When the reaction O-SiH2(NEt2)* + NH3 → O-SiH(NH2)(NEt2)* + H2 (co-reactant's ligand exchange; following O-H* + SiH2(NEt2)2 → O-SiH2(NEt2)* + HNEt2; the grafted Si is bonded to one O of the surface) on OH-terminated α-cristobalite SiO2(101) with 4.9 OH nm⁻² as single silanols (1.63 nm² cell) is calculated with r2SCAN+rVV10, the zero-point vibrational energy (ZPVE) correction to the barrier from the adsorbed state is -0.09 eV, the zero-point energy correction to the transition-state energy relative to the separated reactants is 0.02 eV, the zero-point vibrational energy (ZPVE) correction to the adsorption energy prior to reaction is 0.10 eV and the change in zero-point energy from isolated reactants to isolated products is -0.14 eV. When CHCCCHCCO(ads) → CHCCCHC(ads) + CO(ads) on Ir(100) is calculated with rev-vdW-DF2 (remark: not checked against measurements), the reaction energy E_rxn, non-interacting separate adsorbates is -0.36 eV.